Simulation summary

compound & space group & case & functional & remark & result \\
\hline
Si3N4 on the polar planes of Al0.25Ga0.75N & - & N atom (bonded to 3 Si at 1.74 to 1.82 Å; 1.8 Å from the defect's centre; 1.8 Å into the amorphous Si3N4 from the interface at the N face (000-1) of Al0.25Ga0.75N) at a Si dangling bond (backed by three N) (charge 0; spin moment 1 μB; 1.0 Å into the amorphous Si3N4 from the interface at the N face (000-1) of Al0.25Ga0.75N) in a stack & PBEsol ΔSCF on HSE06 geometries & atoms' shifts narrowly missed their lab check; one small model of the interface; the mean of any spin-split line & defect-induced shift in the N 1s binding energy of the same atom -0.07 eV \\
β-Si3N4 & - & C at the N position next to P at the Si position, charge 0, on the N site with 3 Si at 1.73 to 1.74 Å, atom: N with 1 P at 1.69 Å and 2 Si at 1.76 to 1.78 Å, 1.7 Å from the defect & r2SCAN ΔSCF & such values missed their lab check & N 1s core-level shift relative to the same site in the perfect crystal 0.64 eV; N 1s core-level binding energy shift relative to the average over N sites in the perfect crystal 0.74 eV; initial-state N 1s binding-energy shift with respect to the corresponding site in the pristine crystal 0.75 eV; ΔEB(N 1s) due to final-state effects (vs. the same site in the pristine host) -0.11 eV \\
bare Si(100), with buckled dimers (p(2×2)) & - & N atom (in C6H18N3Sn; bonded to 2 C and Sn, and to Si of the surface; one of 2 alike) of reacted Sn(NMe2)4 (split into C6H18N3Sn (on Si) and C2H6N (on Si)), coverage 0.85 per nm² & PBEsol ΔSCF on r2SCAN+rVV10 geometries & not checked against measurements; other products may be lower & N 1s CLS w.r.t. N coordinated to 2 C and 1 Sn in a free Sn(NMe2)4 molecule 0.83 eV \\
amorphous HfO2 surface with OH at an areal density of 6.7 nm⁻² & - & N atom (in C8H25N4Zr; bonded to H, 2 C and Zr; donating an H bond to O) of reacted Zr(NMe2)4 (turned into C8H25N4Zr (with H from the slab, on Hf and O)), adsorbed at a surface density of 0.84 × 10¹⁴ per cm² & PBEsol ΔSCF on r2SCAN+rVV10 geometries & not checked against measurements; one small patch, and a learned potential made the glass; other products may be lower & N 1s core-level shift relative to N bonded to 2 C and Zr in gas-phase Zr(NMe2)4 1.29 eV \\
α-cristobalite SiO2(101) with 4.9 single silanols per nm² & - & N atom (in C7H13HfN2; bonded to 2 H and Hf; accepting an H bond from O) of the adsorbed product of the step O-Hf(C5H5)(NMe2)2* + NH3 → O-Hf(C5H5)(NH2)(NMe2)* + HNMe2 (earlier: HfCp(NMe2)3 binds at O-H and loses NMe2 as HNMe2), coverage 0.61 per nm² & HSE06 ΔSCF on r2SCAN+rVV10 geometries & not checked against measurements; the product may have lower forms & N 1s binding energy shift relative to N bonded to 3 H in gas-phase NH3 -1.70 eV \\
pristine (0001) facet of α-phase Al2O3 & - & N atom (bonded to 2 C and Zr) of intact adsorbed ZrCp(NMe2)3, adsorbed at a surface density of 0.73 × 10¹⁴ per cm² & r2SCAN ΔSCF on r2SCAN+rVV10 geometries & not checked against measurements; partly dissociated, with a bond stretched by over 18%; at best metastable, as a reacted form is lower & N 1s CLS w.r.t. N coordinated to 2 C and 1 Zr in the free CpZr(NMe2)3 molecule -0.06 eV; initial-state part of the N 1s shift (relative to N bonded to 2 C and Zr in gaseous ZrCp(NMe2)3) 0.81 eV; final-state (screening) part of the N 1s shift (relative to N bonded to 2 C and Zr in gaseous ZrCp(NMe2)3) -0.87 eV \\
amorphous InGaZnO4 surface with OH at an areal density of 6.9 nm⁻² & - & N atom (in C8H25N4Zr; bonded to 2 C and Zr, and to Ga of the surface) of reacted Zr(NMe2)4 (turned into C8H25N4Zr (with H from the slab, on Ga and O)), adsorbed at a surface density of 0.86 × 10¹⁴ per cm² & HSE06 ΔSCF on r2SCAN+rVV10 geometries & not checked against measurements; one small patch, and a learned potential made the glass; the surface is metastable, as it has a lower form; other products may be lower & N 1s core-level shift relative to N bonded to 2 C and Zr in gas-phase Zr(NMe2)4 0.56 eV \\
pristine TiN (100) facet & - & N atom (in C6H18HfN3; bonded to 2 C and Hf) of the adsorbed product of the step Hf(NMe2)4 → Hf(NMe2)3* + NMe2*, adsorbed at a surface density of 0.86 × 10¹⁴ per cm² & PBEsol ΔSCF on r2SCAN+rVV10 geometries & not checked against measurements; the program warned about the relaxation's electronic state; the product may have lower forms; the hole is probably overscreened in this small cell & ΔBE(N 1s) vs. N bonded to 2 C and Hf in Hf(NMe2)4(g) after adding Φ of the adsorbate-free surface -1.03 eV \\
pristine AlN (10-10) facet & - & N atom (in C2H6N; bonded to 2 C, and to Al of the surface) of reacted SiH(NMe2)3 (split into C4H13N2Si (on Al and N) and C2H6N (on Al)), adsorbed at a surface density of 1.08 × 10¹⁴ per cm² & HSE06 ΔSCF on r2SCAN+rVV10 geometries & not checked against measurements; other products may be lower & N 1s CLS (ref.: N bonded to 2 C and Si in SiH(NMe2)3 gas) -1.28 eV \\
bare Ru(0001) slab & - & N atom (in C4H12N2Ti; bonded to 2 C and Ti) of the adsorbed product of the step Ti(NMe2)3* → Ti(NMe2)2* + NMe2* (earlier: Ti(NMe2)4 dissociates at its bond to NMe2), adsorbed at a surface density of 0.99 × 10¹⁴ per cm² & RPBE ΔSCF on r2SCAN+rVV10 geometries & not checked against measurements; the product may have lower forms; the hole is probably overscreened in this small cell & N 1s binding energy shift with respect to N bound to 2 C and one Ti in gas-phase TDMAT (work function of the adsorbate-free surface added) -0.16 eV \\
Si-terminated bare CoSi2(111) surface (outermost trilayer Si-Co-Si) & - & N atom (bonded to 2 C, and to Si of the surface) of intact adsorbed pyridine, adsorbed at a surface density of 0.91 × 10¹⁴ per cm² & PBEsol ΔSCF on r2SCAN+rVV10 geometries & not checked against measurements & core-level N 1s binding-energy shift (relative to N bonded to 2 C in gaseous pyridine, after adding the adsorbate-free surface's work function) 0.30 eV \\
GaN & - & Li at the Ga position, charge -2, atom: N with 3 Ga at 1.88 to 1.89 Å and 1 Li at 2.03 Å, 2.0 Å from the defect & PBEsol ΔSCF on r2SCAN geometries & such values missed their lab check & N 1s core-level shift relative to the perfect crystal -1.72 eV \\
hydroxylated (-111) face of monoclinic-phase ZrO2 bearing 4.5 bridging OH groups per square nanometer & - & N atom (in C12H33HfN4; bonded to 2 C and Hf, and to Zr of the surface) of reacted Hf(NEtMe)4 (turned into C12H33HfN4 (with H from the slab, on O and Zr)), adsorbed at a surface density of 0.75 × 10¹⁴ per cm² & r2SCAN ΔSCF on r2SCAN+rVV10 geometries & not checked against measurements; other products may be lower & N 1s core-level shift relative to N bonded to 2 C and one Hf in gas-phase Hf(NEtMe)4 -0.23 eV; N 1s initial-state shift vs. N bonded to 2 C and Hf in TEMAHf vapor 0.89 eV; relaxation contribution to the N 1s chemical shift, referenced to N bonded to 2 C and one Hf in the free Hf(NEtMe)4 molecule -1.12 eV \\
Al2O3 on Al0.25Ga0.75N(0001) & - & N atom (bonded to 4 Ga at 1.93 to 1.95 Å; 1.5 Å into the Al0.25Ga0.75N from the interface at the Ga face (0001) of Al0.25Ga0.75N) in a stack & PBEsol ΔSCF on HSE06 geometries & atoms' shifts narrowly missed their lab check; one small model of the interface; the glass has partly ordered & nitrogen 1s binding energy minus its average over the interior of the Al0.25Ga0.75N 0.14 eV; initial-state shift ΔEB of the N 1s level relative to its mean in the interior of the Al0.25Ga0.75N 0.15 eV; screening contribution to the N 1s binding energy shift relative to the average in the Al0.25Ga0.75N interior -0.01 eV \\
BN & F-43m & B on N's site, charge +2, atom: N with 4 B at 1.49 to 1.64 Å, 2.5 Å from the defect & r2SCAN ΔSCF & such values missed their lab check; less sure, as charge may have moved towards the hole & N 1s core-level shift relative to the perfect crystal 1.49 eV; core-hole screening component of the nitrogen 1s XPS chemical shift vs. the defect-free crystal -0.35 eV \\
Si3N4 on the polar faces of GaN & - & N atom (bonded to 1 H at 1.01 Å and 2 Si at 1.71 to 1.73 Å; 4.8 Å into the amorphous Si3N4 from the interface at the N face (000-1) of GaN) in a stack & PBEsol ΔSCF on HSE06 geometries & atoms' shifts narrowly missed their lab check; one small model of the interface; includes this model's interface dipole & nitrogen 1s binding energy minus its average over the interior of the GaN 0.73 eV; initial-state shift ΔEB of the N 1s level relative to its mean in the interior of the GaN -0.48 eV; screening contribution to the N 1s binding energy shift relative to the average in the GaN interior 1.21 eV \\
Si3N4 with an overlayer of SiO2 (model 2) & - & N atom (bonded to 1 N at 1.55 Å and 2 Si at 1.69 to 1.78 Å; 0.0 Å from the defect's centre; 5.3 Å into the amorphous Si3N4 from the interface) at an N dangling bond (backed by two Si) (charge +1; 5.3 Å into the amorphous Si3N4 from the interface) in a stack & r2SCAN ΔSCF on HSE06 geometries & atoms' shifts narrowly missed their lab check; one small model of the interface & defect-induced shift in the N 1s binding energy of the same atom 1.96 eV \\
bare Rh(111) & - & N atom (bonded to 2 C and Zr) of intact adsorbed Zr(NMe2)4, coverage 1.01 per nm² & r2SCAN ΔSCF on r2SCAN+rVV10 geometries & not checked against measurements; the hole is probably overscreened in this small cell; a charge-transfer final state, so the main line may lie higher & N 1s BE shift (adsorbate-free surface WF added, ref. N bonded to 2 C and Zr in TDMAZ gas) 0.14 eV; final-state (screening) part of the N 1s shift (relative to N bonded to 2 C and Zr in gaseous Zr(NMe2)4, after adding the adsorbate-free surface's work function) -1.56 eV \\